Computed values

Compound  Case  Theory  Remark  Result
methylated a-SiO₂ slab modeling SiOCH, bearing 2.8 Si-CH₃ groups and 1.4 OH groups per nm²  reaction O-H* + NiCp2 → O-Ni(C5H5)* + CpH (NiCp2 = bis(cyclopentadienyl)nickel), 1.45 nm² periodic slab, gas held at 10 Pa  transition-state theory on optB88-vdW//r2SCAN+rVV10  r2SCAN+rVV10 missed its lab check on sticking probabilities; its electronic state is in doubt; one patch of a glass that a learned potential made; the slab may have a lower form  common logarithm of the net per-site reaction rate in s⁻¹ at 150 °C, competition from other reactions ignored -0.5; common logarithm of the net per-site reaction rate in s⁻¹ at 250 °C, competition from other reactions ignored -0.5; common logarithm of the net per-site reaction rate in s⁻¹ at 350 °C, competition from other reactions ignored -0.5; common logarithm of the net per-site reaction rate in s⁻¹ at 450 °C, competition from other reactions ignored -0.4
amorphous HfO₂ with 6.7×10¹⁴ OH/cm²  reaction HfCl4 → HfCl3* + Cl* at a full inhibitor layer of benzotriazole (bound by benzotriazole + OH* → C6H4N3* + H2O; 4.2 per nm²), less one molecule per cell,, cell footprint 1.19 nm²  optB88-vdW//r2SCAN+rVV10  not checked against measurements; from a constrained structure, not a true saddle; one patch of a glass that a learned potential made; the top may be a constrained point on the way into the layer  ETS relative to the separated reactants -0.43 eV; inhibitor-induced shift in transition-state energy (inhibited minus uninhibited surface, each at its best site) 1.57 eV
clean (110) surface of tungsten  reaction [C8H17S]* + MoCl5 → Cl* + [C8H17S]MoCl4* at a full inhibitor layer of 1-octanethiol (bound by OctSH → C8H17S* + ½ H2; 6.1 per nm²), less one molecule per cell,, cell footprint 1.48 nm²  rev-vdW-DF2//r2SCAN+rVV10  not checked against measurements; the top may be a constrained point on the way into the layer  ETS relative to the separated reactants -0.09 eV
clean (100) surface of TiN  reaction [CH3O]* + Ru(chd)(CO)3 → [CH3O]Ru(chd)(CO)2* + CO (Ru(chd)(CO)3 = tricarbonyl(1,3-cyclohexadiene)ruthenium) at a full inhibitor layer of trimethoxy(propyl)silane (bound by Si(nPr)(OMe)3 → SiC5H13O2* + CH3O*; 1.7 per nm²), less one molecule per cell,, cell footprint 1.78 nm²  r2SCAN+rVV10  a spectator ligand has slipped on or left its metal  length of the reacting Ru–O bond in the transition-state structure 2.25 Å; length of the reacting Ru–C bond in the transition-state structure 3.34 Å